First-principles data

Compound & System & Method & Remark & Result \\
\hline
hydrogen interstitial defect in a-In-Mg-O, In/Mg = 5/1 & 145-atom supercell, sample 2 & HSE06 (relaxed in HSE06) + transition-state theory with r2SCAN prefactors & a learned potential made the glass; the activation energy is too high, to judge by measurements on In-Ga-Zn oxides & log10 of the defect diffusion coefficient in cm²/s for charge state +1 at 100 °C -20.9; log10 of the defect diffusion coefficient in cm²/s for charge state +1 at 200 °C -16.7; log10 of the defect diffusion coefficient in cm²/s for charge state +1 at 300 °C -13.9; log10 of the defect diffusion coefficient in cm²/s for charge state +1 at 400 °C -12.0 \\
H interstitial in 1:2:1 (In:Ga:Zn) amorphous In-Ga-Zn oxide & mean value over samples & HSE06 (relaxed in HSE06) + transition-state theory with r2SCAN prefactors & a learned potential made the glass; the activation energy is too high, to judge by measurements & log10 of the defect diffusion coefficient in cm²/s for charge state +1 at 100 °C -17.9; log10 of the defect diffusion coefficient in cm²/s for charge state +1 at 200 °C -14.4; log10 of the defect diffusion coefficient in cm²/s for charge state +1 at 300 °C -12.2; log10 of the defect diffusion coefficient in cm²/s for charge state +1 at 400 °C -10.6 \\
H interstitial in 5:1:3 (In:Ga:Zn) amorphous In-Ga-Zn oxide & mean value over samples & HSE06 + transition-state theory with r2SCAN prefactors & a learned potential made the glass; the activation energy is too high, to judge by measurements & log₁₀(D / cm² s⁻¹) at 100 °C for E_F = E_CBM, including trapping at q = -1 -19.1; log₁₀(D / cm² s⁻¹) at 200 °C for E_F = E_CBM, including trapping at q = -1 -15.3; log₁₀(D / cm² s⁻¹) at 300 °C for E_F = E_CBM, including trapping at q = -1 -12.9 \\
interstitial H in amorphous In-Ga-Sn-Zn oxide (In:Ga:Sn:Zn = 2:1:1:2) & mean value over samples & DD-PBE0 + transition-state theory with r2SCAN prefactors & a learned potential made the glass; the activation energy is too high, to judge by measurements on In-Ga-Zn oxides & log10 of the defect diffusion coefficient in cm²/s for charge state +1 at 100 °C -18.7; log10 of the defect diffusion coefficient in cm²/s for charge state +1 at 200 °C -15.0; log10 of the defect diffusion coefficient in cm²/s for charge state +1 at 300 °C -12.6; log10 of the defect diffusion coefficient in cm²/s for charge state +1 at 400 °C -10.9 \\